DFT results

NiMnSc2O6 (space group P21/c), at 600 K
functional: r2SCAN+U
wavenumber below which vibrational modes carry 50% of the heat current: 80 cm^-1
wavenumber below which vibrational modes carry 90% of the heat current: 332 cm^-1

STAS (Sr3Al3TaSi2O14), calculated at 300 K
functional: DFT (r2SCAN)
wavenumber below which vibrational modes carry 50% of the heat current: 59 cm^-1
wavenumber below which vibrational modes carry 90% of the heat current: 298 cm^-1

Ga2Te2Se (space group Cc), at 600 K
functional: r2SCAN+rVV10
wavenumber below which vibrational modes carry 50% of the heat current: 25 cm^-1
wavenumber below which vibrational modes carry 90% of the heat current: 74 cm^-1

KPrSiS4 (space group P2_1, No. 4), calculated at 300 K
functional: r2SCAN+rVV10
wavenumber below which vibrational modes carry 50% of the heat current: 32 cm^-1
wavenumber below which vibrational modes carry 90% of the heat current: 173 cm^-1

HfVBr6 (space group P-31m, No. 162), calculated at 600 K
functional: r2SCAN+U+rVV10
wavenumber below which vibrational modes carry 50% of the heat current: 34 cm^-1
wavenumber below which vibrational modes carry 90% of the heat current: 74 cm^-1

Tm2CuB4O10 (space group P2_1/c, No. 14), calculated at 600 K
functional: DFT (r2SCAN)
wavenumber below which vibrational modes carry 50% of the heat current: 65 cm^-1
wavenumber below which vibrational modes carry 90% of the heat current: 652 cm^-1

trigonal lanthanum(III) fluoride, calculated at 300 K
functional: DFT (r2SCAN)
wavenumber below which vibrational modes carry 50% of the heat current: 56 cm^-1
wavenumber below which vibrational modes carry 90% of the heat current: 175 cm^-1

alpha-cobaltous sulfate, calculated at 300 K
functional: r2SCAN+U
wavenumber below which vibrational modes carry 50% of the heat current: 88 cm^-1
wavenumber below which vibrational modes carry 90% of the heat current: 200 cm^-1

LaMg2VN4 (space group Pmn2_1, No. 31), calculated at 600 K
functional: DFT (r2SCAN)
wavenumber below which vibrational modes carry 50% of the heat current: 59 cm^-1
wavenumber below which vibrational modes carry 90% of the heat current: 264 cm^-1

InSiTe (space group R-3m, No. 166), calculated at 600 K
functional: r2SCAN+rVV10
wavenumber below which vibrational modes carry 50% of the heat current: 48 cm^-1
wavenumber below which vibrational modes carry 90% of the heat current: 189 cm^-1

BaCu(CO3)F2 (space group P6_3/m, No. 176), calculated at 300 K
functional: DFT (r2SCAN)
wavenumber below which vibrational modes carry 50% of the heat current: 52 cm^-1
wavenumber below which vibrational modes carry 90% of the heat current: 221 cm^-1

half-Heusler NbCoSn, calculated at 600 K
functional: DFT (r2SCAN)
wavenumber below which vibrational modes carry 50% of the heat current: 97 cm^-1
wavenumber below which vibrational modes carry 90% of the heat current: 195 cm^-1

NbSiO4 (space group I41/amd), at 300 K
functional: DFT (r2SCAN)
wavenumber below which vibrational modes carry 50% of the heat current: 109 cm^-1
wavenumber below which vibrational modes carry 90% of the heat current: 252 cm^-1

cubic scandium(III) nitride, calculated at 300 K
functional: DFT (r2SCAN)
wavenumber below which vibrational modes carry 50% of the heat current: 171 cm^-1
wavenumber below which vibrational modes carry 90% of the heat current: 376 cm^-1

BiMnO3 (space group C2/c), at 600 K
functional: r2SCAN+U
wavenumber below which vibrational modes carry 50% of the heat current: 45 cm^-1
wavenumber below which vibrational modes carry 90% of the heat current: 277 cm^-1

BiRhSe (space group P2_13, No. 198), calculated at 300 K
functional: DFT (r2SCAN)
wavenumber below which vibrational modes carry 50% of the heat current: 49 cm^-1
wavenumber below which vibrational modes carry 90% of the heat current: 93 cm^-1

AgSbTeO6 (space group P-31c, No. 163), calculated at 300 K
functional: DFT (r2SCAN)
wavenumber below which vibrational modes carry 50% of the heat current: 105 cm^-1
wavenumber below which vibrational modes carry 90% of the heat current: 297 cm^-1

zinc-blende boron nitride, calculated at 600 K
functional: DFT (r2SCAN)
wavenumber below which vibrational modes carry 50% of the heat current: 530 cm^-1
wavenumber below which vibrational modes carry 90% of the heat current: 787 cm^-1

Tb2SiO4Se (space group Pbcm, No. 57), calculated at 600 K
functional: DFT (r2SCAN)
wavenumber below which vibrational modes carry 50% of the heat current: 54 cm^-1
wavenumber below which vibrational modes carry 90% of the heat current: 332 cm^-1

ζ-divanadium pentoxide, calculated at 300 K
functional: DFT (r2SCAN)
wavenumber below which vibrational modes carry 50% of the heat current: 67 cm^-1
wavenumber below which vibrational modes carry 90% of the heat current: 342 cm^-1

Mg3BiN (space group Pm-3m, No. 221), calculated at 600 K
functional: DFT (r2SCAN)
wavenumber below which vibrational modes carry 50% of the heat current: 62 cm^-1
wavenumber below which vibrational modes carry 90% of the heat current: 295 cm^-1

BiCdS2Cl (space group Pnma, No. 62), calculated at 300 K
functional: DFT (r2SCAN)
wavenumber below which vibrational modes carry 50% of the heat current: 30 cm^-1
wavenumber below which vibrational modes carry 90% of the heat current: 112 cm^-1

CrS2 (space group R3m), at 300 K
functional: r2SCAN+rVV10
wavenumber below which vibrational modes carry 50% of the heat current: 104 cm^-1
wavenumber below which vibrational modes carry 90% of the heat current: 188 cm^-1

Cu3VTe3Se (space group R3m, No. 160), calculated at 300 K
functional: DFT (r2SCAN)
wavenumber below which vibrational modes carry 50% of the heat current: 35 cm^-1
wavenumber below which vibrational modes carry 90% of the heat current: 65 cm^-1

SrAs (space group P-62m, No. 189), calculated at 300 K
functional: r2SCAN+rVV10
wavenumber below which vibrational modes carry 50% of the heat current: 60 cm^-1
wavenumber below which vibrational modes carry 90% of the heat current: 117 cm^-1

CdSiN2 (space group I-42d, No. 122), calculated at 600 K
functional: DFT (r2SCAN)
wavenumber below which vibrational modes carry 50% of the heat current: 62 cm^-1
wavenumber below which vibrational modes carry 90% of the heat current: 319 cm^-1

NaLi2AsO4 (space group Pmn21), at 600 K
functional: DFT (r2SCAN)
wavenumber below which vibrational modes carry 50% of the heat current: 67 cm^-1
wavenumber below which vibrational modes carry 90% of the heat current: 259 cm^-1

AcBrClF (space group R3m, No. 160), calculated at 600 K
functional: r2SCAN+rVV10
wavenumber below which vibrational modes carry 50% of the heat current: 37 cm^-1
wavenumber below which vibrational modes carry 90% of the heat current: 88 cm^-1

MnVSbO6 (space group Pbcn, No. 60), calculated at 300 K
functional: r2SCAN+U
wavenumber below which vibrational modes carry 50% of the heat current: 78 cm^-1
wavenumber below which vibrational modes carry 90% of the heat current: 201 cm^-1

CuAlBr4 (cuprous aluminum tetrabromide) (space group P-42c, No. 112), calculated at 300 K
functional: r2SCAN+rVV10
wavenumber below which vibrational modes carry 50% of the heat current: 26 cm^-1
wavenumber below which vibrational modes carry 90% of the heat current: 55 cm^-1

CdAsP (space group I2_12_12_1, No. 24), calculated at 300 K
functional: DFT (r2SCAN)
wavenumber below which vibrational modes carry 50% of the heat current: 30 cm^-1
wavenumber below which vibrational modes carry 90% of the heat current: 95 cm^-1

ordered Hf0.25Ti0.75O2 (space group P-1, No. 2), calculated at 300 K
functional: DFT (r2SCAN)
wavenumber below which vibrational modes carry 50% of the heat current: 79 cm^-1
wavenumber below which vibrational modes carry 90% of the heat current: 342 cm^-1